regular Si-O bond near the interface of nitrided SiO2 on 4H-SiC(11-20), 0.7 Å into the amorphous SiO2 from interface 1, total charge 0, reaction: Si-O + H2 → Si-H + H-O by r2SCAN + harmonic transition-state theory (remark: one path at one site in one model; only H's modes are counted; no tunnelling; not checked against measurements) -> kinetic isotope effect on the forward rate, hydrogen over deuterium (at 125 °C) 1.6, kinetic isotope effect on the forward rate, hydrogen over deuterium (at 400 °C) 1.8, kinetic isotope effect on the reverse rate, hydrogen over deuterium (at 125 °C) 4.0, kinetic isotope effect on the reverse rate, hydrogen over deuterium (at 400 °C) 2.5
(110)-cut slab of B1-MgO (Fm-3m) with 12 cationic layers and vacuum on both sides, nothing adsorbed on either face by r2SCAN+rVV10 (remark: not checked against measurements) -> surface energy (mean of both faces) 2.71 J/m², energy relative to the bulk rock salt (Fm-3m) phase 348.8 meV per cation, magnitude of the difference between its faces' vacuum levels 0.00 eV
an isolated pair of neutral Li and Sr atoms, lowest electronic state found, relative to the separate atoms by scalar-relativistic r2SCAN (remark: not checked against measurements) -> interaction energy (1.4 Å apart) 9.014 eV, interaction energy (1.5 Å apart) 6.652 eV, interaction energy (1.6 Å apart) 5.051 eV, interaction energy (1.8 Å apart) 3.176 eV, interaction energy (2 Å apart) 2.035 eV, interaction energy (2.2 Å apart) 1.281 eV
interstitial Mg in amorphous InGaZnO$_{4}$, q = +2 e, Fermi level in mid-gap, arithmetic mean over the global-minimum sites of the cells by HSE06 on r2SCAN geometries (remark: not checked against measurements; a learned potential made the glass) -> solution energy (against a free Mg atom) -7.11 eV
monoclinic HfO$_{2}$ [P2$_{1}$/c, No. 14], oxygen-site tellurium (Te$_{O}$), O site type: 4 × Hf at mean 2.20 Å, spin polarization 1 μB at q = +5 and 0 μB at q = +4, metastable minimum used for q = +4 by DD-r2SCAN (remark: it has rearranged away from the named sites; one charge is never the lowest (negative U); an unsure charge correction; the host also self-traps holes; such values missed their lab check) -> vertical emission energy if radiative (hole capture at charge +4) 0.65 eV, vertical photoionization energy (hole release from charge +5) 2.54 eV
bare (110)-oriented molybdenum surface, ordered monolayer of the alkyne C12H5F17 (R-C≡CH → RCC* + ½ H2, R = 1H,1H,2H,2H-perfluorodecyl), 3.58 molecules per square nanometre, with 1 in the computational cell by optB88-vdW on rev-vdW-DF2 geometries (remark: not checked against measurements; noisy by about 0.05 eV) -> work function of the uncoated surface 4.85 eV
oxygen interstitial impurity at the Σ75 asymmetric boundary in bcc tungsten ((3 $\bar{4}$ 0)/(2 $\bar{1}$1 10), 52.2° misorientation), site ranked 38 of 117 by stability with a machine-learned interatomic potential (1 = most stable), 0.66 solute atoms/nm² by DFT-PBEsol (remark: not checked against measurements) -> segregation energy from its most stable site in bulk W (negative if bound) -2.04 eV
H$_{2}$ on the 2×1 Si(100) surface, each dimer half NH$_{2}$- and half H-terminated, with the NH$_{2}$ ends all on one side of the row, 0.85 intact molecules per nm² by RPBE-D3//r2SCAN+rVV10 (remark: not checked against measurements) -> adsorption energy (negative if bound) -0.08 eV
substitutional Cl on the Bi site in freestanding BiOCl monolayer by r2SCAN+rVV10 + SOC (remark: such values missed their lab check) -> transition level above valence band (+2/0) 0.23 eV, transition level below conduction band (+2/0) 2.61 eV, transition level relative to the vacuum level (+2/0) -7.50 eV
amorphous SiO2 with 4.1 OH per nm², reaction CCTBA → Co2(CO)5(C6H10)* + CO (CCTBA = dicobalt hexacarbonyl tert-butylacetylene), 1.45 nm² cell, gas at 10 Pa by transition-state theory on HSE06-D3(BJ)//r2SCAN+rVV10 (remark: r2SCAN+rVV10 missed its lab check on sticking probabilities; a lower path may exist; its electronic state is in doubt; one patch of a glass that a learned potential made; the saddle may be that of another motion; the slab has a lower form) -> Arrhenius activation energy of the reaction from the adsorbed state (250 °C) 1.57 eV, log10 of the rate constant of the reaction from the adsorbed state in s⁻¹ (250 °C) 0.0, log10 of the reverse rate constant in s⁻¹ (250 °C) 10.6, log10 of the reaction probability per collision (250 °C) -9.4
W in place of Nb at the 180° domain wall on (11-20) in R3c LiNbO3, the Y wall, charge +1, defect at (0.5, 0.5, 0.5) of the non-polar parent's rhombohedral cell, one defect per 82 Å² of wall by PBEsol on r2SCAN+rVV10 geometries (remark: not checked against measurements; uncorrected for its images' field, which can attract the wall) -> binding energy to the wall (positive if they attract) 0.031 eV, size of its energy difference between the two domains 0.002 eV
β-Si$_{3}$N$_{4}$, silicon-site osmium (Os$_{Si}$), spin-polarized, total moment 1 μB at charge state -3 and 2 μB at charge state -4 by HISS (remark: one charge is never the lowest (negative U); the spin is unsure; an unsure charge correction; such barriers missed their lab check, and real ones can be far lower) -> classical capture barrier from the configuration-coordinate curves (electron capture at charge -3) 0.01 eV, Marcus capture barrier (electron capture at charge -3) 0.00 eV
reactant complex for gas-phase abstraction from WOF$_{4}$ by atomic hydrogen to give WOF$_{3}$ and HF, spin multiplicity 2 by PW6B95-D3(BJ)//ωB97X-D3(BJ) (remark: not checked against measurements; strong spin-orbit coupling is left out) -> enthalpy at 298 K relative to the separated reactants 0.6 kJ/mol
gaseous (N,N'-diisopropylacetamidinato)copper dimer ([Cu(iPr-amd)]2), Cu atom (bonded to 2 N; one of 2 alike), isolated gas-phase molecule by PBEsol ΔSCF on r2SCAN+rVV10 geometries (remark: its lab check passed, but lacked some of these elements; its calibration, in a metal, may not carry over; less sure for a transition metal in a compound) -> core-level Cu 2p3/2 binding energy (from the vacuum level, calibrated to one measured line) 937.57 eV
decomposition of surface-bound Cu(P(CH$_{3}$)$_{3}$)(acac) to adsorbed copper mono(acetylacetonate) and adsorbed P(CH$_{3}$)$_{3}$ on the copper (111) surface, acac: acetylacetonate by harmonic transition-state theory on r2SCAN+rVV10//rev-vdW-DF2 (remark: the same calculation in rev-vdW-DF2 missed its lab check on barriers) -> log10 of the forward rate constant in s⁻¹ (200 °C) 8.6, log10 of the forward rate constant in s⁻¹ (300 °C) 9.2, log10 of the forward rate constant in s⁻¹ (400 °C) 9.6, log10 of the backward rate constant in s⁻¹ (300 °C, per site at unit coverages) 8.5, log10 of the reaction probability per collision from the gas (300 °C) 0.0
the reaction acac* → CH3C(O)CC(CH3)O* + H* on Ru/Si-terminated CsCl-type RuSi(110), acac: acetylacetonate by optB88-vdW//rev-vdW-DF2 (remark: the same calculation in rev-vdW-DF2 missed its lab check) -> activation barrier from the adsorbed reactant 0.62 eV
the aqueous oxidation of the Ge-Ge bond of GeH2(GeH3)-GeH3 (a cluster model of germanium) by H2O2 with H3O⁺, 3 further explicit waters, etchant at 1 mol/L, its parts already together, one-step oxidation by LC-ωPBE-D3(BJ)/SMD//B3LYP-D4 (remark: this method missed its lab check; ωB97M-V's barriers for Ge and SiGe are far above those from measured etch rates) -> Gibbs energy barrier at 25 °C (largest rise from the reactants or any minimum reached first) 173.7 kJ/mol, log10 of the Eyring rate per bond in s⁻¹ (25 °C, 1 mol/L of preassociated etchant) -17.6
a-Ta$_{2}$O$_{5}$ with an OH site density of 4.7 sites/nm², reaction C6H6N* + H2O → aniline + OH* at a full inhibitor layer of aniline (bound by aniline + OH* → C6H6N* + H2O; 3.9 per nm²), 1.27 nm² surface unit cell, gas-phase pressure of 10 Pa by transition-state theory on r2SCAN+rVV10 (remark: this method missed its lab check on layers' densities and losses; one patch of a glass that a learned potential made; the loss may only thin the layer; the slab has a lower form) -> log10 of the net rate per site in s⁻¹, ignoring competing reactions (150 °C) 3.4, log10 of the net rate per site in s⁻¹, ignoring competing reactions (250 °C) 3.8, log10 of the net rate per site in s⁻¹, ignoring competing reactions (350 °C) 3.3, log10 of the net rate per site in s⁻¹, ignoring competing reactions (450 °C) 3.0
reaction Ir(EtCp)(chd)(g) + 9/2 H2(g) → Ir(s) + 13/2 C2H4(g), chd: 1,3-cyclohexadiene by rev-vdW-DF2 (remark: this method missed its lab check, putting depositions too far uphill) -> electronic reaction energy 1.11 eV, reaction free energy with each gas at 1 bar (200 °C) -0.21 eV, reaction free energy with each gas at 1 bar (300 °C) -0.58 eV, reaction free energy with each gas at 1 bar (400 °C) -0.92 eV
Na$_{2}$Si$_{2}$O$_{5}$ in non-crystalline form, reaction Si-O + H2O → Si-OH + H-O of one molecule with one Si-O bond, at one 1.57 Å bond of the attacked SiO4 unit, selected for low transition-state energy, the leaving O bound to 1 Si and 3 Na at 92°, 100° and 147° from the bond by rev-vdW-DF2 on r2SCAN+rVV10 geometries (remark: barely checked against measurements; a learned potential made the glass; other bonds change too; probably about 0.2 eV too low, to judge by coupled cluster on molecules; the search is unsure in glasses with a metal; includes the molecule's move from another atom, where it may react more easily; the attacked bond doesn't fully break) -> activation barrier (from the molecule's lowest state beside the bond) 0.66 eV
tetragonal P42/nmc phase of Hf$_{0.75}$Zr$_{0.25}$O$_{2}$ with 4.69% of the O sublattice left vacant without charge compensation, cell and ions relaxed to zero stress, single Hf$_{24}$Zr$_{8}$O$_{61}$ SQS cell by r2SCAN+rVV10 (remark: not checked against measurements) -> Hill bulk modulus 199 GPa, Hill shear modulus 66 GPa
single silicon atom on the (111) face of silver by r2SCAN+rVV10 (remark: this method missed its lab check on barriers) -> hopping diffusion barrier in the easiest direction 0.084 eV, barrier for exchange with a surface atom 0.629 eV
B replacing Si at the Σ5 (210) symmetric tilt boundary about [001] in fluorite-structured NiSi$_{2}$, 1 solute atom per 1.30 nm² by DFT-r2SCAN (remark: not checked against measurements; the fracture surfaces are metastable; the cut leaves faces that lie above the crystal's plain ones) -> Rice-Wang change in the work of separation per solute atom (negative if embrittling) (solute left where the cleavage finds it) 0.80 eV, change in the work of separation per area (solute left where the cleavage finds it) 0.10 J/m², free-surface segregation energy from a substitutional site in bulk NiSi2 (negative if bound) (solute left where the cleavage finds it) -0.35 eV
H$_{3}$PO$_{4}$-induced Si–Si bond scission in the silicon model cluster SiH$_{2}$(SiH$_{3}$)–SiH$_{3}$ in the aqueous phase, 1 M etchant, +3 explicit H2O, direct reaction, no adduct formed by ωB97M-V/C-PCM//B3LYP-D4 (remark: this method missed its lab check) -> Gibbs energy barrier at 25 °C (largest rise from the reactants or any minimum reached first) 138.4 kJ/mol, log10 of the Eyring rate per bond in s⁻¹ (25 °C, 1 mol/L of etchant) -11.5
one Al atom on free-standing pristine monolayer 1H-MoS$_{2}$, at 4% biaxial tension by RPBE on r2SCAN+rVV10 geometries (remark: not checked against measurements) -> barrier to pass through the sheet from where it lands 2.38 eV
gaseous Ru(allyl)(CO), name: (allyl)(carbonyl)ruthenium by ωB97M-V//ωB97X-D3(BJ) (remark: not checked against measurements; spin-contaminated) -> vertical electron affinity 0.70 eV
pristine TiN (100) facet, O atom (bonded to H and C; donating an H bond to N) of intact adsorbed HCOOH, at a coverage of 0.86/nm² by PBEsol ΔSCF on r2SCAN+rVV10 geometries (remark: not checked against measurements; at best metastable, as a reacted form is lower) -> core-level O 1s binding-energy shift (relative to O bonded to H and C in gaseous HCOOH, after adding the adsorbate-free surface's work function) -4.54 eV
CH3NCH2 adsorbed on Si-terminated IrSi(011) (axes b < a < c) by optB88-vdW//rev-vdW-DF2 (remark: the same calculation in rev-vdW-DF2 missed its lab check) -> adsorption energy (negative if bound) -1.64 eV, formation energy (against CH4(g), NH3(g) and H2(g)) 1.41 eV
the gas-phase dissociative ionization e⁻ + Nb(NtBu)H3 → Nb(NtBu)H2⁺ (rearranged) + H + 2 e⁻ by r2SCAN-D4//ωB97X-D3(BJ) (remark: not checked against measurements; a ground state's spin is unsure) -> thermochemical threshold energy at 0 K 9.99 eV
gas-phase reaction Nb(CH3O)5 → Nb(CH3O)4 + CH3O by r2SCAN-D4//PBE0-D3(BJ) (remark: not checked against measurements) -> reaction enthalpy at 298 K 370.0 kJ/mol
the gas-phase dissociative ionization e⁻ + YCl2(NEtMe) → YCl2⁺ + NEtMe + 2 e⁻ by ωB97M-V//ωB97X-D3(BJ) (remark: not checked against measurements) -> thermochemical threshold energy at 0 K 10.36 eV
alpha-Ga$_{2}$O$_{3}$ [R$\bar{3}$c, No. 167], hydrogen at an interstitial site (H$_{i}$), net charge +1 e by DFT-HSE06 -> distance from H to Ga (the 2nd nearest Ga) 2.20 Å, stretching force constant between H and Ga (the 2nd nearest Ga) 3.2 eV/Å², distance from H to O (the 3rd nearest O) 2.26 Å, stretching force constant between H and O (the 3rd nearest O) -0.5 eV/Å², distance from H to Ga (the 3rd nearest Ga) 2.37 Å, stretching force constant between H and Ga (the 3rd nearest Ga) 2.0 eV/Å²